Simulation summary

## LaAuAs, (11-20)-oriented film, ~9 Å thick, indexed on the ordered crystal's axes, outermost Au replaced by Ag
WC results
workfunction: 3.48 eV

## CuIn4(001) in P4/nbm, slab thickness = 5.8 Å
r2SCAN results
remark: doubtful
workfunction: 4.07 eV

## V2IrC(11-20) in R3m, slab thickness = 5.6 Å
r2SCAN results
workfunction: 4.24 eV

## CaAuCuGe2(100) in I-4m2, slab thickness = 10.6 Å
mBEEF results
workfunction: 4.25 eV